Computed values

* La₂RhP (Amm2): DFT (r2SCAN) number of 3p electrons per phosphorus atom in filled states 3.8, band center ε_3p − EF of occupied P states -2.78 eV